Relaxed structures from a DFT study of interstitial O in amorphous In-Ga oxide (In:Ga = 1:5)

They can include metastable forms and reference structures, such as a clean host or a free molecule. Learned potentials proposed many of the starting structures, and made any amorphous part.

A periodic cell (Ga60In12O109), relaxed in r2SCAN:
181
Lattice="12.9607 0 0 0 12.9607 0 0 0 12.9607" pbc="T T T"
O 0.237 2.357 0.167
O 3.157 5.128 0.204
O 4.869 11.816 0.184
Ga 5.424 0.961 0.324
Ga 12.059 3.861 0.388
O 10.515 9.886 0.502
Ga 4.35 6.413 0.774
Ga 11.334 11.922 0.925
Ga 3.065 12.303 0.92
O 5.336 2.916 0.993
O 0.53 5.006 1.005
O 10.796 6.755 0.974
O 7.76 10.69 0.953
Ga 8.486 12.598 0.989
Ga 9.56 2.793 1.123
O 3.339 7.887 1.116
O 8.171 4.037 1.177
O 7.878 7.332 1.163
O 2.664 2.887 1.443
O 0.938 7.971 1.38
In 12.024 8.672 1.361
O 5.503 9.345 1.386
Ga 6.048 11.158 1.633
O 2.524 10.611 1.69
O 4.262 0.578 1.775
O 8.784 1.361 1.835
Ga 0.42 1.466 1.782
O 1.581 0.041 1.928
O 12.496 10.741 1.885
O 6.796 12.905 1.872
O 10.859 3.942 1.956
O 11.801 0.553 2.072
Ga 6.606 3.647 2.096
Ga 1.613 4.192 2.208
O 9.848 11.82 2.223
Ga 3.944 9.513 2.314
O 6.303 5.468 2.389
Ga 10.398 5.747 2.436
In 9.332 9.807 2.362
O 4.871 5.737 2.459
Ga 3.73 2.072 2.68
Ga 1.032 11.364 2.671
Ga 1.949 7.359 2.816
O 0.51 2.903 3.033
Ga 7.418 7.175 2.976
O 2.439 5.553 3.107
O 4.87 11.091 3.101
O 10.934 8.547 3.173
Ga 7.492 0.936 3.326
O 7.801 9.025 3.406
O 8.898 6.09 3.533
O 6.937 2.702 3.63
O 3.274 8.462 3.626
O 11.729 5.735 3.693
In 10.799 0.027 3.808
O 4.403 3.335 3.869
O 3.255 1.009 4.183
In 11.884 3.637 4.233
O 0.739 7.562 4.179
Ga 4.518 12.503 4.244
O 6.108 7.359 4.297
O 8.909 0.614 4.394
Ga 3.74 5.067 4.417
Ga 11.787 7.483 4.491
O 0.742 11.417 4.49
O 6.189 0.266 4.711
O 9.911 3.775 4.967
Ga 7.045 9.32 5.088
O 11.467 1.548 5.158
Ga 5.938 3.067 5.22
O 10.818 11.351 5.153
Ga 9.462 5.509 5.274
Ga 4.003 8.277 5.328
Ga 3.108 2.233 5.614
O 2.546 3.997 5.617
O 5.45 4.885 5.584
O 3.502 6.501 5.64
Ga 12.408 10.521 5.576
O 7.814 10.91 5.665
O 3.727 11.721 5.654
Ga 6.638 6.542 5.847
O 5.331 9.451 5.805
In 9.235 1.946 5.947
O 10.662 6.755 5.896
Ga 1.256 7.868 5.947
O 12.417 8.718 5.922
O 7.877 7.98 6.072
O 12.775 3.73 6.163
In 1.86 12.244 6.258
Ga 6.98 12.479 6.251
O 8.014 5.433 6.448
O 2.604 8.989 6.385
O 4.772 2.197 6.456
O 7.356 2.732 6.475
Ga 9.518 11.42 6.539
O 2.033 1.3 6.759
Ga 12.054 2.189 6.837
Ga 1.326 4.654 6.947
O 0.626 6.39 6.853
O 8.593 0.064 6.965
O 0.294 11.115 7.106
Ga 4.438 5.533 7.18
O 5.591 6.963 7.346
O 9.747 9.671 7.312
In 4.359 10.602 7.346
O 10.387 2.393 7.634
Ga 7.468 4.141 7.656
In 11.679 7.054 7.695
Ga 8.629 8.299 7.662
O 5.853 12.151 7.705
O 12.848 1.003 7.976
O 10.808 11.764 7.998
O 2.962 5.114 8.133
O 2.657 11.504 8.184
Ga 5.002 2.525 8.27
O 5.694 4.269 8.276
O 0.972 3.603 8.547
Ga 1.546 1.766 8.553
O 9.623 7.072 8.623
Ga 1.245 10.399 8.559
O 12.107 8.864 8.78
O 7.362 9.033 8.807
Ga 10.793 10.102 8.77
Ga 12.074 12.639 8.93
O 8.76 4.22 8.993
Ga 5.871 7.844 8.977
O 4.644 9.307 8.951
O 3.356 2.345 9.097
O 1.757 8.793 9.311
O 6.172 1.663 9.423
Ga 9.975 2.751 9.382
O 12.417 6.151 9.445
Ga 6.138 12.758 9.434
Ga 2.854 4.115 9.697
Ga 8.696 5.949 9.751
O 6.931 6.44 9.835
O 0.184 11.359 9.836
Ga 12.806 4.448 10.003
O 4.457 6.946 9.999
O 11.644 3.035 10.102
Ga 3.403 8.464 10.059
O 7.721 11.986 10.096
O 10.943 0.406 10.19
O 1.396 1.026 10.262
Ga 7.766 10.066 10.307
O 9.849 10.42 10.331
O 8.759 1.788 10.39
In 0.156 7.998 10.439
O 4.538 12.36 10.369
Ga 5.529 5.517 10.774
Ga 9.22 12.935 10.798
Ga 3.06 0.568 10.906
O 1.489 4.348 10.944
Ga 7.086 2.405 10.984
O 4.236 4.185 10.966
O 6.157 9.938 11.307
O 6.869 4.179 11.403
O 9.269 5.787 11.497
O 8.394 8.693 11.529
Ga 4.595 10.872 11.539
In 12.062 1.451 11.611
O 11.353 7.994 11.574
O 1.657 7.172 11.701
O 3.398 9.443 11.659
Ga 0.714 11.4 11.656
Ga 10.086 9.307 11.788
O 12.174 5.085 11.883
Ga 10.878 6.331 12.148
O 0.609 9.632 12.115
O 2.393 12.156 12.098
O 6.88 1.067 12.224
O 3.93 1.622 12.158
Ga 1.436 5.496 12.405
O 5.749 6.484 12.516
O 12.441 12.469 12.486
O 10.628 2.743 12.629
O 9.655 12.571 12.557
Ga 3.845 3.401 12.778
In 7.684 5.592 12.863
Ga 2.039 8.649 12.874
In 6.876 8.772 12.943

A periodic cell (Ga60In12O109), relaxed in HSE06:
181
Lattice="12.9607 0 0 0 12.9607 0 0 0 12.9607" pbc="T T T"
In 6.958 8.791 0.027
O 12.903 2.255 0.209
O 3.095 5.107 0.229
O 4.884 11.8 0.168
Ga 5.39 1.031 0.251
Ga 11.939 3.863 0.383
O 10.611 9.883 0.548
Ga 4.299 6.418 0.728
O 5.238 2.959 0.922
Ga 3.097 12.289 0.927
O 0.466 4.943 0.976
O 10.816 6.785 0.988
O 3.397 7.963 1.015
O 7.834 10.723 0.955
Ga 8.58 12.631 0.997
Ga 11.524 11.778 1.136
Ga 9.388 2.902 1.246
O 7.858 7.275 1.154
O 7.925 4.001 1.284
O 2.519 2.814 1.406
O 0.976 7.891 1.363
In 12.069 8.595 1.416
O 5.584 9.384 1.403
Ga 6.093 11.213 1.615
O 4.292 0.605 1.712
O 2.576 10.628 1.729
Ga 0.461 1.472 1.806
O 6.882 12.93 1.862
O 1.63 0.039 1.957
O 8.931 1.335 1.953
O 10.768 4.009 1.976
O 12.633 10.6 2.028
O 11.948 0.413 2.209
Ga 1.561 4.187 2.193
O 9.926 11.802 2.221
Ga 6.303 3.688 2.251
Ga 3.993 9.51 2.269
O 6.202 5.544 2.397
In 9.366 9.808 2.374
Ga 10.407 5.811 2.468
O 4.833 5.934 2.474
Ga 3.714 2.1 2.59
Ga 1.94 7.354 2.842
Ga 1.134 11.372 2.753
O 0.458 2.92 3.042
Ga 7.424 7.175 2.971
O 2.387 5.54 3.091
O 4.899 11.138 3.066
O 10.926 8.514 3.185
Ga 7.538 0.938 3.339
O 7.842 9.017 3.399
O 4.546 3.467 3.567
O 8.902 6.112 3.554
O 3.308 8.443 3.567
O 6.962 2.689 3.666
O 11.732 5.756 3.724
In 10.793 0.061 3.858
O 3.372 1.097 4.144
O 0.74 7.598 4.188
Ga 4.568 12.524 4.237
In 11.877 3.663 4.257
Ga 3.776 5.068 4.324
O 6.147 7.382 4.314
O 8.913 0.6 4.463
Ga 11.794 7.5 4.532
O 0.796 11.43 4.551
O 6.241 0.241 4.712
O 9.925 3.793 4.996
Ga 7.087 9.316 5.084
O 11.454 1.579 5.186
O 10.852 11.373 5.18
Ga 6.025 3.069 5.253
Ga 9.475 5.526 5.284
Ga 4.042 8.253 5.267
O 5.476 4.859 5.537
Ga 3.12 2.206 5.625
O 2.621 3.974 5.558
O 3.549 6.477 5.564
Ga 12.435 10.546 5.609
O 3.744 11.754 5.63
O 5.35 9.454 5.749
O 7.867 10.896 5.666
Ga 6.659 6.556 5.853
O 10.675 6.761 5.928
O 12.431 8.743 5.928
In 9.261 1.951 5.984
Ga 1.256 7.893 5.958
O 12.833 3.722 6.142
O 7.894 7.991 6.101
Ga 7.029 12.456 6.242
O 2.658 8.955 6.338
In 1.891 12.213 6.292
O 4.811 2.196 6.396
O 8.018 5.438 6.435
O 7.399 2.74 6.526
Ga 9.56 11.426 6.574
O 2.034 1.27 6.721
Ga 12.077 2.212 6.849
O 0.626 6.396 6.829
Ga 1.355 4.664 6.922
O 8.618 0.05 7.001
Ga 4.431 5.522 7.107
O 0.335 11.096 7.138
O 5.58 6.951 7.317
In 4.38 10.569 7.286
O 9.753 9.698 7.369
O 10.414 2.452 7.635
Ga 7.484 4.179 7.671
In 11.682 7.015 7.727
Ga 8.66 8.304 7.683
O 5.86 12.12 7.659
O 12.858 1.026 7.979
O 10.882 11.769 8.012
O 2.941 5.159 8.069
Ga 5.02 2.546 8.22
O 5.697 4.28 8.225
O 2.706 11.455 8.167
Ga 1.591 1.764 8.517
O 0.97 3.602 8.541
O 9.621 7.055 8.64
Ga 1.265 10.426 8.611
O 12.084 8.822 8.8
O 7.38 8.995 8.833
Ga 10.836 10.122 8.8
O 4.669 9.3 8.905
O 3.359 2.465 8.957
O 8.761 4.256 9.005
Ga 5.87 7.825 8.952
Ga 12.102 12.693 8.983
O 1.744 8.791 9.304
O 6.119 1.628 9.388
Ga 9.964 2.79 9.374
O 12.429 6.097 9.441
Ga 6.101 12.724 9.382
Ga 2.798 4.151 9.638
Ga 8.678 5.968 9.79
O 6.909 6.43 9.812
O 0.17 11.357 9.871
Ga 12.756 4.377 10.034
O 4.446 6.959 9.975
Ga 3.413 8.484 10.004
O 1.554 0.862 10.094
O 7.669 11.934 10.05
O 10.886 0.378 10.193
O 11.564 3.009 10.2
O 8.703 1.779 10.274
Ga 7.784 10.024 10.32
O 9.867 10.446 10.35
In 0.153 7.95 10.423
O 4.564 12.291 10.376
Ga 9.119 12.922 10.682
Ga 5.502 5.524 10.755
Ga 3.091 0.462 10.902
Ga 7.06 2.401 10.923
O 4.17 4.231 10.93
O 1.456 4.33 10.941
O 6.835 4.164 11.344
O 6.19 9.87 11.332
O 9.2 5.823 11.552
O 11.353 7.991 11.559
O 8.463 8.737 11.581
O 3.384 9.458 11.596
Ga 4.647 10.816 11.552
O 1.623 7.142 11.694
Ga 0.693 11.4 11.69
Ga 10.155 9.355 11.814
In 11.495 1.294 11.928
O 12.104 5.09 11.892
O 3.906 1.63 12.087
O 0.621 9.624 12.132
O 2.358 12.159 12.144
O 6.847 1.103 12.183
Ga 10.828 6.355 12.16
Ga 1.372 5.473 12.4
O 5.712 6.408 12.503
O 9.593 12.822 12.464
O 12.347 12.36 12.559
O 10.365 2.89 12.678
Ga 3.788 3.415 12.682
Ga 2.044 8.626 12.832
In 7.603 5.504 12.89

A periodic cell (Ga60In12O109, charge -1, net moment 1 μB), relaxed in r2SCAN:
181
Lattice="12.9607 0 0 0 12.9607 0 0 0 12.9607" pbc="T T T"
In 7.037 8.835 0.026
O 10.795 10.262 0.11
O 0.041 2.451 0.23
O 3.278 5.123 0.201
O 4.85 11.737 0.161
Ga 5.479 0.984 0.33
Ga 11.896 4.02 0.61
O 7.679 10.848 0.713
O 10.494 5.632 0.778
Ga 4.603 6.306 0.811
In 12.279 8.98 0.888
Ga 11.345 11.939 0.868
Ga 3.065 12.275 0.886
O 5.308 2.89 0.978
Ga 8.493 12.555 0.984
O 0.568 5.06 1.102
O 7.946 7.283 1.164
O 3.504 7.769 1.156
O 2.635 2.849 1.338
Ga 9.485 2.871 1.328
O 8.032 4.053 1.321
O 1.052 8.055 1.441
O 5.643 9.297 1.486
Ga 6.066 11.193 1.586
O 4.239 0.561 1.701
O 2.566 10.581 1.684
O 6.757 0.021 1.829
Ga 0.403 1.5 1.774
O 1.571 0.03 1.898
O 8.85 1.292 1.91
O 10.642 8.184 2.047
O 12.475 10.775 1.953
O 11.816 0.502 2.051
Ga 6.36 3.89 2.144
O 5.778 5.644 2.112
O 11.009 3.449 2.23
Ga 1.673 4.159 2.219
O 9.833 11.726 2.225
Ga 4.022 9.506 2.316
Ga 10.296 6.354 2.422
Ga 3.728 2.074 2.591
Ga 1.066 11.358 2.668
Ga 2.06 7.314 2.814
Ga 7.328 7.28 2.908
O 2.675 5.513 3.011
O 0.656 2.861 3.113
In 9.811 9.867 3.14
O 4.902 11.109 3.078
Ga 7.468 1.03 3.275
O 7.912 9.108 3.415
O 6.9 2.804 3.586
O 11.616 5.799 3.584
O 8.818 6.255 3.596
O 3.321 8.48 3.638
In 10.697 0.121 3.725
O 4.414 3.393 3.743
O 3.292 1.023 4.109
In 11.829 3.606 4.15
O 11.48 8.932 4.056
Ga 4.515 12.497 4.237
O 0.961 7.252 4.305
O 6.041 7.38 4.258
O 8.822 0.627 4.428
Ga 3.663 4.986 4.52
O 0.768 11.262 4.475
O 6.174 0.291 4.69
Ga 12.075 7.246 4.684
O 9.889 3.788 5.013
O 10.769 11.295 5.02
Ga 7.099 9.407 5.072
O 11.413 1.512 5.154
Ga 5.924 3.074 5.177
Ga 9.483 5.529 5.247
Ga 4.152 8.247 5.285
Ga 12.379 10.251 5.414
Ga 3.08 2.128 5.591
O 2.531 3.901 5.623
O 5.409 4.899 5.561
O 7.891 10.965 5.647
O 3.666 11.752 5.636
O 3.434 6.499 5.662
O 5.393 9.53 5.744
Ga 6.657 6.58 5.799
In 9.229 1.97 5.958
O 10.787 6.616 5.961
O 7.896 8.02 6.028
O 12.777 3.681 6.088
Ga 1.563 7.635 6.055
O 12.691 8.504 6.147
In 1.743 12.133 6.246
Ga 6.998 12.516 6.216
O 4.763 2.189 6.389
O 7.999 5.47 6.402
O 2.794 8.922 6.43
O 7.329 2.743 6.453
Ga 9.581 11.497 6.521
O 2.012 1.203 6.721
Ga 12.061 2.157 6.805
O 8.592 0.096 6.986
Ga 1.311 4.527 6.972
O 0.709 6.269 6.961
O 0.168 10.955 7.018
Ga 4.468 5.538 7.219
O 5.554 7.032 7.247
O 9.877 9.684 7.193
In 4.295 10.584 7.298
O 10.414 2.376 7.633
Ga 7.472 4.166 7.603
Ga 8.7 8.364 7.597
O 5.845 12.138 7.648
In 11.779 7.063 7.743
O 12.851 0.977 7.96
O 10.811 11.842 7.993
O 2.976 5.071 8.117
O 2.539 11.394 8.135
Ga 5.027 2.518 8.199
O 5.703 4.275 8.222
Ga 1.586 1.707 8.522
Ga 1.104 10.303 8.524
O 0.923 3.53 8.551
O 9.681 7.14 8.561
O 7.405 9.056 8.737
Ga 10.869 10.15 8.689
O 8.796 4.259 8.889
Ga 5.897 7.876 8.91
O 12.131 8.87 8.906
O 4.674 9.338 8.934
O 3.378 2.385 8.994
Ga 12.042 12.717 9.011
O 1.75 8.747 9.334
O 6.163 1.645 9.368
Ga 9.975 2.798 9.351
Ga 6.148 12.735 9.378
O 12.397 6.131 9.532
Ga 8.71 5.994 9.617
Ga 2.949 4.106 9.698
O 6.939 6.432 9.656
O 0.101 11.329 9.829
O 4.479 6.934 9.909
Ga 3.433 8.455 10.012
O 1.541 0.85 10.132
Ga 12.854 4.389 10.07
O 7.718 11.975 10.083
O 10.888 0.44 10.241
O 11.583 3.063 10.182
O 9.825 10.355 10.189
O 8.727 1.832 10.316
Ga 7.81 10.038 10.273
O 4.584 12.272 10.329
In 0.197 7.934 10.519
Ga 9.135 0.04 10.797
Ga 5.609 5.557 10.758
Ga 3.136 0.48 10.885
Ga 7.064 2.426 10.941
O 4.342 4.178 10.93
O 1.591 4.318 10.94
O 6.955 4.201 11.343
O 9.285 5.858 11.328
O 6.209 9.833 11.264
O 8.484 8.679 11.517
Ga 4.678 10.802 11.517
Ga 0.702 11.467 11.625
Ga 10.157 9.339 11.693
O 3.462 9.375 11.651
O 1.683 7.135 11.776
In 11.658 1.539 11.859
O 12.342 5.064 11.902
O 11.445 7.942 11.873
Ga 10.911 6.177 12.03
O 6.877 1.067 12.149
O 3.987 1.599 12.085
O 2.411 12.111 12.074
O 0.7 9.654 12.175
O 5.9 6.506 12.409
Ga 1.466 5.429 12.453
O 12.497 12.58 12.486
O 9.683 12.83 12.565
O 10.391 3.005 12.7
Ga 3.87 3.377 12.719
In 7.846 5.53 12.851
Ga 2.211 8.581 12.908

A periodic cell (Ga60In12O109, charge -1, net moment 1 μB), relaxed in HSE06:
181
Lattice="12.9607 0 0 0 12.9607 0 0 0 12.9607" pbc="T T T"
O 0.004 2.398 0.244
O 3.237 5.085 0.199
O 4.916 11.785 0.163
Ga 5.494 0.968 0.332
O 10.708 10.219 0.285
Ga 11.89 3.987 0.588
O 10.398 5.544 0.737
Ga 4.55 6.247 0.826
O 5.311 2.88 0.944
In 12.309 8.941 0.937
O 7.876 10.752 0.945
Ga 3.104 12.301 0.91
Ga 11.459 11.916 1.021
Ga 8.58 12.603 1.02
O 0.553 5.027 1.081
O 7.859 7.231 1.15
O 3.524 7.756 1.112
O 8.022 4.03 1.337
O 5.589 9.349 1.325
O 2.634 2.836 1.363
Ga 9.5 2.891 1.366
O 1.083 8.01 1.409
Ga 6.15 11.157 1.569
O 6.813 -0.001 1.796
O 4.288 0.557 1.751
Ga 0.417 1.524 1.82
O 10.598 8.056 1.815
O 2.629 10.644 1.754
O 1.614 0.072 1.911
O 8.854 1.322 1.927
O 12.625 10.738 1.942
Ga 6.346 3.854 2.124
O 5.728 5.59 2.103
O 11.9 0.467 2.183
O 11.034 3.464 2.239
Ga 1.676 4.172 2.21
O 9.92 11.772 2.248
Ga 4.054 9.522 2.308
In 9.381 9.739 2.259
Ga 10.261 6.312 2.38
Ga 3.686 2.038 2.628
Ga 1.136 11.414 2.724
Ga 2.042 7.326 2.83
Ga 7.259 7.187 2.911
O 2.642 5.529 3.029
O 0.664 2.898 3.13
O 5.008 11.073 3.078
Ga 7.491 1.018 3.28
O 7.766 9.023 3.337
O 6.848 2.772 3.571
O 11.564 5.857 3.589
O 8.781 6.208 3.558
O 3.344 8.467 3.598
In 10.746 0.057 3.833
O 4.353 3.36 3.772
O 11.005 8.924 3.812
O 3.304 0.983 4.149
In 11.833 3.654 4.162
O 0.856 7.374 4.242
Ga 4.579 12.479 4.21
O 5.978 7.257 4.253
O 8.858 0.652 4.429
Ga 3.663 4.984 4.521
O 0.83 11.363 4.528
Ga 11.917 7.441 4.582
O 6.222 0.275 4.681
O 9.903 3.829 5.021
Ga 7.153 9.426 5.037
O 11.425 1.571 5.164
Ga 5.928 3.059 5.184
Ga 9.483 5.57 5.222
O 10.929 11.44 5.234
Ga 4.138 8.219 5.264
Ga 3.1 2.159 5.593
O 5.397 4.855 5.574
O 3.453 6.487 5.645
Ga 12.46 10.465 5.573
O 7.925 10.966 5.647
O 3.76 11.71 5.612
O 2.542 3.926 5.668
O 5.427 9.462 5.721
Ga 6.647 6.582 5.807
In 9.264 1.997 5.944
O 10.754 6.702 5.937
Ga 1.426 7.777 5.987
O 7.879 8.025 6.017
O 12.596 8.67 5.997
O 12.778 3.736 6.091
Ga 7.055 12.519 6.213
In 1.896 12.174 6.271
O 4.781 2.161 6.392
O 7.354 2.741 6.432
O 7.997 5.474 6.384
O 2.765 8.935 6.366
Ga 9.615 11.492 6.58
O 2.033 1.231 6.729
Ga 12.079 2.201 6.812
O 0.68 6.368 6.926
O 8.64 0.099 6.988
Ga 1.298 4.612 6.971
O 0.332 11.059 7.129
Ga 4.442 5.528 7.188
O 5.564 6.991 7.271
O 9.822 9.711 7.284
In 4.402 10.558 7.265
O 10.423 2.417 7.624
Ga 7.467 4.168 7.574
Ga 8.674 8.357 7.59
O 5.903 12.124 7.646
In 11.736 7.037 7.726
O 12.851 1.026 7.987
O 2.957 5.141 8.138
O 10.868 11.79 8.073
Ga 5.027 2.521 8.197
O 5.705 4.266 8.211
O 2.716 11.435 8.153
Ga 1.593 1.756 8.52
O 0.903 3.567 8.528
O 9.646 7.106 8.526
Ga 1.269 10.424 8.611
O 7.411 9.015 8.789
Ga 10.852 10.11 8.767
O 8.768 4.248 8.884
Ga 5.895 7.844 8.914
O 12.083 8.803 8.896
O 4.681 9.301 8.899
O 3.372 2.454 8.967
Ga 12.097 12.717 9.028
Ga 9.977 2.807 9.34
O 6.148 1.635 9.367
O 1.757 8.805 9.368
Ga 6.156 12.727 9.379
O 12.395 6.112 9.504
Ga 8.7 5.976 9.604
Ga 2.95 4.148 9.697
O 6.934 6.421 9.694
O 0.181 11.352 9.885
O 4.489 6.948 9.957
Ga 3.446 8.465 10.006
O 1.587 0.853 10.102
Ga 12.837 4.375 10.054
O 7.724 11.954 10.079
O 11.559 3.066 10.207
O 10.91 0.422 10.25
O 8.724 1.826 10.28
Ga 7.819 10.024 10.31
O 9.836 10.319 10.284
O 4.598 12.273 10.346
In 0.18 7.918 10.479
Ga 9.133 0.041 10.767
Ga 5.614 5.537 10.764
Ga 3.142 0.462 10.896
Ga 7.071 2.421 10.926
O 4.335 4.184 10.943
O 1.576 4.312 10.924
O 9.29 5.886 11.308
O 6.194 9.851 11.275
O 6.961 4.196 11.363
Ga 4.672 10.824 11.548
O 8.439 8.703 11.605
O 3.465 9.386 11.647
O 1.657 7.117 11.738
Ga 0.713 11.443 11.698
Ga 10.126 9.316 11.798
In 11.596 1.484 11.901
O 12.331 5.071 11.9
O 11.444 7.95 11.87
Ga 10.907 6.187 12.048
O 6.857 1.073 12.12
O 3.963 1.573 12.114
O 2.427 12.105 12.109
O 0.695 9.634 12.212
Ga 1.428 5.415 12.43
O 5.877 6.503 12.422
O 12.46 12.524 12.533
O 9.644 12.857 12.526
O 10.38 2.971 12.723
Ga 3.859 3.347 12.728
In 6.779 8.533 12.83
In 7.92 5.47 12.85
Ga 2.217 8.531 12.876

A periodic cell (Ga60In12O109, charge -1, net moment 1 μB), relaxed in r2SCAN:
181
Lattice="12.9607 0 0 0 12.9607 0 0 0 12.9607" pbc="T T T"
O 4.886 11.793 0.129
O 0.034 2.414 0.236
O 3.267 5.103 0.195
O 10.624 10.193 0.247
Ga 5.474 0.967 0.322
Ga 11.921 3.986 0.608
O 10.319 5.646 0.765
Ga 4.554 6.273 0.841
O 7.765 10.79 0.772
Ga 11.356 11.948 0.936
Ga 3.071 12.3 0.886
O 5.303 2.892 0.982
In 12.239 8.946 1.007
Ga 8.504 12.682 0.951
O 0.571 5.048 1.123
O 7.879 7.348 1.148
O 3.485 7.75 1.156
O 2.635 2.841 1.349
O 5.554 9.342 1.333
Ga 9.485 2.933 1.355
O 8.008 4.074 1.358
O 1.047 8.048 1.483
Ga 6.082 11.17 1.54
O 4.259 0.557 1.724
O 2.578 10.606 1.682
Ga 0.401 1.508 1.81
O 6.779 12.95 1.812
O 1.584 0.052 1.892
O 8.795 1.368 1.881
O 12.53 10.795 1.905
In 9.182 9.76 2.01
O 11.826 0.505 2.109
O 5.796 5.667 2.11
O 10.575 8.198 2.075
O 11.034 3.476 2.222
Ga 6.339 3.879 2.173
Ga 1.692 4.161 2.239
O 9.814 11.785 2.178
Ga 4.012 9.525 2.317
Ga 10.22 6.408 2.42
Ga 3.742 2.079 2.597
Ga 1.086 11.385 2.684
Ga 2.067 7.299 2.844
Ga 7.19 7.2 2.893
O 2.739 5.509 2.986
O 0.663 2.877 3.13
O 4.942 11.092 3.058
Ga 7.48 1.02 3.277
O 7.713 9.054 3.316
O 11.564 5.832 3.549
O 6.91 2.792 3.601
O 8.732 6.244 3.588
O 3.323 8.486 3.634
O 4.456 3.414 3.713
In 10.733 0.015 3.79
O 3.326 1.033 4.12
O 11.796 9.008 4.142
In 11.825 3.623 4.155
Ga 4.544 12.487 4.219
O 5.923 7.278 4.289
O 8.852 0.635 4.405
O 1.005 7.103 4.351
Ga 3.69 4.98 4.53
O 0.808 11.334 4.484
Ga 12.107 7.246 4.649
O 6.198 0.285 4.682
O 9.883 3.821 4.997
Ga 7.171 9.465 5.035
O 11.419 1.562 5.133
Ga 5.944 3.057 5.193
Ga 9.484 5.564 5.228
Ga 4.229 8.207 5.249
O 10.923 11.471 5.227
Ga 12.401 10.307 5.431
Ga 3.098 2.119 5.609
O 2.545 3.889 5.615
O 5.423 4.863 5.594
O 3.696 11.744 5.617
O 3.455 6.476 5.679
O 5.451 9.526 5.712
O 7.939 10.992 5.66
Ga 6.678 6.59 5.813
In 9.257 1.983 5.93
O 10.818 6.629 5.939
O 7.912 8.035 5.979
O 12.79 3.703 6.098
Ga 1.617 7.607 6.068
O 12.757 8.507 6.163
Ga 7.032 12.527 6.221
In 1.782 12.134 6.254
O 4.779 2.18 6.411
O 8.02 5.487 6.42
O 2.865 8.896 6.408
O 7.353 2.737 6.454
Ga 9.624 11.526 6.562
O 2.03 1.202 6.739
Ga 12.071 2.163 6.791
O 8.615 0.127 6.996
Ga 1.33 4.529 6.974
O 0.756 6.279 7.035
O 0.214 10.962 7.055
Ga 4.493 5.521 7.223
O 9.883 9.701 7.223
O 5.58 7.018 7.266
In 4.326 10.548 7.257
O 10.427 2.408 7.619
Ga 7.49 4.16 7.596
Ga 8.7 8.378 7.565
O 5.862 12.134 7.637
In 11.794 7.055 7.739
O 12.852 0.983 7.955
O 3.009 5.037 8.122
O 2.6 11.393 8.137
O 10.795 11.834 8.099
Ga 5.033 2.52 8.223
O 5.731 4.269 8.253
Ga 1.581 1.71 8.527
O 9.676 7.141 8.522
Ga 1.158 10.326 8.544
O 0.945 3.535 8.566
O 7.414 9.05 8.737
Ga 10.863 10.13 8.734
O 8.795 4.26 8.896
Ga 5.901 7.875 8.915
O 12.113 8.844 8.928
O 4.669 9.321 8.922
O 3.387 2.358 9.03
Ga 12.086 12.709 9.027
Ga 9.991 2.807 9.339
O 6.171 1.645 9.389
O 1.748 8.753 9.356
Ga 6.146 12.735 9.363
Ga 8.718 6.005 9.588
O 12.374 6.129 9.561
Ga 2.941 4.091 9.71
O 6.947 6.45 9.696
O 4.488 6.934 9.937
O 0.14 11.323 9.856
Ga 3.435 8.451 10.015
O 1.517 0.855 10.138
Ga 12.851 4.391 10.073
O 7.72 11.972 10.069
O 10.912 0.462 10.23
O 11.58 3.077 10.202
O 8.737 1.838 10.299
Ga 7.806 10.043 10.276
O 9.827 10.326 10.252
O 4.57 12.295 10.312
In 0.18 7.943 10.54
Ga 9.153 0.038 10.737
Ga 5.623 5.533 10.754
Ga 3.125 0.496 10.866
O 4.346 4.166 10.938
Ga 7.088 2.432 10.954
O 1.583 4.322 10.953
O 6.158 9.87 11.215
O 9.3 5.884 11.293
O 6.965 4.211 11.385
O 8.406 8.683 11.548
Ga 4.623 10.837 11.504
Ga 10.107 9.279 11.734
O 3.452 9.373 11.665
Ga 0.7 11.446 11.663
O 1.661 7.135 11.796
In 11.617 1.519 11.883
O 12.336 5.065 11.946
O 11.431 7.943 11.918
O 3.972 1.585 12.099
Ga 10.904 6.171 12.057
O 2.42 12.103 12.072
O 6.894 1.08 12.171
O 0.659 9.64 12.219
O 5.871 6.523 12.421
Ga 1.451 5.429 12.466
O 12.443 12.531 12.491
O 9.668 12.855 12.512
O 10.384 3.02 12.713
Ga 3.866 3.36 12.725
In 6.72 8.564 12.776
In 7.943 5.527 12.873
Ga 2.181 8.579 12.929
